Simulation summary

Formula; Symmetry; Functional; Remark; E_f [eV atom⁻¹]
WReSe₄; No. 187; DFT (PBEsol); doubtful: it includes the strain energy of another functional's geometry; -0.29
CdZnSn₂O₆; No. 146; DFT (PBEsol); doubtful: it includes the strain energy of another functional's geometry; -1.53
Ti₄S₇Se; No. 160; PET-OMAD-S (machine-learned potential); -; -1.32
Ge₄SSe₂Te; No. 6; r2SCAN+rVV10; -; -0.17
Sr₂AgAuSb₂; No. 187; PET-OMat-S (machine-learned potential); -; -0.81
MgPbS₂; No. 123; revPBE+D3(BJ); -; -1.02
collinsite (Ca₂MgH₄P₂O₁₀); -; DFT (r2SCAN); doubtful: it includes the strain energy of another functional's geometry; -2.48
GeBi₂Sb₂S₇; No. 164; rev-vdW-DF2; -; -0.40
Cs2TiWCl6; P-3m1; DFT (r2SCAN); doubtful: it includes the strain energy of another functional's geometry; -1.53
Na₄TeO₅; No. 2; SevenNet-0 (machine-learned potential); -; -1.57
CdV₂Se₄; No. 227; WC; doubtful: it includes the strain energy of another functional's geometry; -0.61
Sc₂Ta₂Al₃; No. 191; DFT-LDA; doubtful: it includes the strain energy of another functional's geometry; -0.34
B2 CoFe; No. 221; DFT (PBEsol); -; -0.05
Al6PAs5; P3m1; PW91; doubtful: it includes the strain energy of another functional's geometry; -0.54
Zr₂CS₂; No. 139; rVV10; -; -0.93
Sn₄S₂SeTe; No. 65; LAK; doubtful: it includes the strain energy of another functional's geometry; -0.20